First-principles data

We ran PBEsol on the Fe2Co5Si(100) surface in Pbam, No. 55 (12.0 Å film) and found that its work function φ is 4.32 eV.

When the Hf2NbVN4(010) surface in Cm, No. 8 (6.2 Å film) is calculated with PBEsol, the work function φ is 3.57 eV.

When a (110) thin film of RuNi2Cu2Al5 (about 8 Å thick (on the ordered crystal's own axes), with In for the outermost Al) is calculated with HSE12s, the work function φ is 4.22 eV.

When the YRu2GeSi(100) surface in I4mm, No. 107 (8.3 Å film) is calculated with r2SCAN-L, the work function φ is 4.34 eV.

We ran HSE06 on the (110) surface of Sc4Ru3Si in P4/mmm (6.9 Å film) and found that its work function φ is 4.25 eV.

We ran PBEsol on the NiAuIn4(101) surface in P4/mmm, No. 123 (7.3 Å film) and found that its work function φ is 4.18 eV.

When the CaMg5La2(100) surface in I4/mmm, No. 139 (9.9 Å film) is calculated with PBEsol (remark: doubtful: the cells may differ in a second way, such as a distortion that only some of them made, so their differences needn't come from the stated change), the work function φ is 3.25 eV.

When the Ti3Pd4In2(10-10) surface in P-3m1, No. 164 (7.7 Å film) is calculated with LDA, the work function φ is 4.54 eV.

We ran PBEsol on the Ta8Mo(110) surface in I4/mmm, No. 139 (13.9 Å film) and found that its work function φ is 4.84 eV.

When the Co3Ga2Al(110) surface in P4/mmm, No. 123 (6.0 Å film) is calculated with r²SCAN, the work function φ is 4.88 eV.

We ran HSEsol on the Ti3Ru(010) surface in Immm, No. 71 (8.9 Å film) and found that its work function φ is 4.74 eV.

When the RhZn2Ga(0001) surface in P63/mmc, No. 194 (11.9 Å film) is calculated with TM, the work function φ is 4.26 eV.